Computed values

HSE06 ΔSCF on r2SCAN+rVV10 geometries run on SiO2(101) (α-cristobalite, single SiOH: 4.9 nm⁻²), Hf atom (in C8H12HfNO2; bonded to N, 2 O and 5 C, and to O of the surface) of the adsorbed product of the step O-Hf(C5H5)(NMe2)2* + HCOOH → O-Hf(C5H5)(NMe2)(O2CH)* + HNMe2 (earlier: HfCp(NMe2)3 binds at O-H and loses NMe2 as HNMe2), at a coverage of 0.61/nm² (remark: not checked against measurements; the product may have lower forms; less sure for a transition metal in a compound) finished: Hf 4f7/2 CLS (reference: Hf coordinated to 3 N and 5 C in a free CpHf(NMe2)3 molecule) = 1.23 eV
HSE06 ΔSCF on r2SCAN+rVV10 geometries run on NH2- and NH-covered beta-phase Si3N4(0001) (6.0 and 6.0 per nm², respectively), Hf atom (bonded to 4 O, and to N of the surface) of intact adsorbed Hf(OMe)4, at a coverage of 0.67/nm² (remark: not checked against measurements; less sure for a transition metal in a compound) finished: core-level Hf 4f7/2 binding-energy shift (relative to Hf bonded to 4 O in gaseous Hf(OMe)4) = -1.37 eV
r2SCAN ΔSCF on r2SCAN+rVV10 geometries run on OH-terminated m-HfO2(-111) (terminal OH: 2.3 nm⁻², bridging OH: 2.3 nm⁻²), surface Hf atom (bonded to 6 O, and to Ru of the adsorbate; 1.6 Å below the adsorbate-free surface's top heavy atom) beside the adsorbed product of the step O-H* + Ru(EtCp)(dmpd) → O-Ru(EtCp)* + Hdmpd (dmpd = 2,4-dimethylpentadienyl), at a coverage of 0.76/nm² (remark: its lab check passed, but had no case like this; the product may have lower forms; less sure for a transition metal in a compound) finished: ΔEB(Hf 4f7/2) relative to the substrate line = -0.34 eV, initial-state contribution to the Hf 4f7/2 core-level shift relative to the substrate peak = -0.18 eV, Hf 4f7/2 final-state shift vs. the substrate line = -0.16 eV
PBEsol ΔSCF on r2SCAN+rVV10 geometries run on OH-terminated β-Ga2O3(010) with 5.8 terminal and 5.8 bridging hydroxyls per nm², Hf atom (in C6H18HfN3; bonded to 3 N, and to 4 O of the surface) of the adsorbed product of the step O-H* + Hf(NMe2)4 → O-Hf(NMe2)3* + HNMe2, at a coverage of 0.73/nm² (remark: not checked against measurements; the product may have lower forms; less sure for a transition metal in a compound) finished: Hf 4f7/2 core-level shift referenced to Hf bound to 4 N in gaseous TDMAH = 0.18 eV
r2SCAN ΔSCF on r2SCAN+rVV10 geometries run on H/Si(100)-(2×1) (1 ML, one H per dimer atom), Hf atom (bonded to 4 Cl and H) of intact adsorbed HfCl4, at a coverage of 0.85/nm² (remark: not checked against measurements; less sure, as electrons probably drifted into a level that the hole pulls down; less sure for a transition metal in a compound) finished: Hf 4f7/2 BE shift from Hf with 4 bonded Cl neighbors in HfCl4 vapor = -1.80 eV, final-state relaxation contribution to the Hf 4f7/2 chemical shift from hafnium bonded to 4 chlorine atoms in the free HfCl4 molecule = -1.47 eV
r2SCAN ΔSCF on r2SCAN+rVV10 geometries run on hydroxylated (111) surface of MgO with a bridging OH coverage of 13.1 nm⁻², Hf atom (bonded to 4 Cl, and to 3 O of the surface) of intact adsorbed HfCl4, at a coverage of 1.09/nm² (remark: not checked against measurements; less sure for a transition metal in a compound) finished: Hf 4f7/2 BE shift from Hf with 4 bonded Cl neighbors in HfCl4 vapor = -4.41 eV, Hf 4f7/2 BE shift, initial-state part (reference: Hf bonded to 4 Cl in gas-phase HfCl4) = -3.38 eV, final-state relaxation contribution to the Hf 4f7/2 chemical shift from hafnium bonded to 4 chlorine atoms in the free HfCl4 molecule = -1.03 eV
RPBE ΔSCF on r2SCAN+rVV10 geometries run on Mo(110), with half a layer of O in threefold hollows (2×1), Hf atom (bonded to 12 C) of intact adsorbed HfCp2Me2, coverage 0.89 per nm² (remark: not checked against measurements; at best metastable, as a reacted form is lower; less sure for a transition metal in a compound) finished: core-level Hf 4f7/2 binding-energy shift (relative to Hf bonded to 12 C in gaseous HfCp2Me2, after adding the adsorbate-free surface's work function) = -0.12 eV
r2SCAN ΔSCF on r2SCAN+rVV10 geometries run on adsorbate-free W (110) facet, Hf atom (bonded to 3 N and 5 C) of intact adsorbed HfCp(NMe2)3, at a coverage of 0.88/nm² (remark: not checked against measurements; less sure for a transition metal in a compound) finished: core-level Hf 4f7/2 binding-energy shift (relative to Hf bonded to 3 N and 5 C in gaseous HfCp(NMe2)3, after adding the adsorbate-free surface's work function) = 0.18 eV, initial-state part of the Hf 4f7/2 shift (relative to Hf bonded to 3 N and 5 C in gaseous HfCp(NMe2)3, after adding the adsorbate-free surface's work function) = 2.74 eV, final-state (screening) part of the Hf 4f7/2 shift (relative to Hf bonded to 3 N and 5 C in gaseous HfCp(NMe2)3, after adding the adsorbate-free surface's work function) = -2.56 eV
r2SCAN ΔSCF on r2SCAN+rVV10 geometries run on adsorbate-free Ir (111) facet, Hf atom (in Cl3Hf; bonded to 3 Cl, and to 3 Ir of the surface) of the adsorbed product of the step HfCl4 → HfCl3* + Cl*, at a coverage of 0.98/nm² (remark: not checked against measurements; the product may have lower forms; less sure for a transition metal in a compound) finished: Hf 4f7/2 chemical shift from hafnium bonded to 4 Cl in the free HfCl4 molecule, vacuum-referenced by adding the adsorbate-free surface's work function = -3.09 eV, Hf 4f7/2 BE shift due to initial-state effects, relative to Hf with bonds to 4 Cl in HfCl4 vapor, with the adsorbate-free surface's WF added = -0.39 eV, Hf 4f7/2 binding-energy shift due to final-state effects, relative to hafnium bonded to 4 chlorine atoms in gaseous HfCl4, after adding the work function of the surface without adsorbates = -2.70 eV
RPBE ΔSCF on r2SCAN+rVV10 geometries run on adsorbate-free Ru (0001) facet, Hf atom (bonded to 4 O, and to Ru of the surface) of intact adsorbed Hf(OMe)4, at a coverage of 0.99/nm² (remark: not checked against measurements; less sure for a transition metal in a compound) finished: core-level Hf 4f7/2 binding-energy shift (relative to Hf bonded to 4 O in gaseous Hf(OMe)4, after adding the adsorbate-free surface's work function) = -1.26 eV
HSE06 ΔSCF on r2SCAN+rVV10 geometries run on AlN(0001) with 75% NH2 and 25% NH3 on the top-layer Al sites, Hf atom (bonded to 4 Cl, and to 3 N of the surface) of intact adsorbed HfCl4, at a coverage of 1.00/nm² (remark: not checked against measurements; the slab has an unscreened polarization field; less sure for a transition metal in a compound) finished: Hf 4f7/2 BE shift from Hf with 4 bonded Cl neighbors in HfCl4 vapor = -3.90 eV
HSE06 ΔSCF on r2SCAN+rVV10 geometries run on OH/H-terminated GaAs(110) (one OH on each top-layer Ga, one H on each top-layer As), Hf atom (in Cl3Hf; bonded to 3 Cl, and to 2 O of the surface) of the adsorbed product of the step O-H* + HfCl4 → O-HfCl3* + HCl, at a coverage of 0.74/nm² (remark: not checked against measurements; the surface is metastable, as it has a lower form; the product may have lower forms; less sure for a transition metal in a compound) finished: Hf 4f7/2 BE shift from Hf with 4 bonded Cl neighbors in HfCl4 vapor = -2.90 eV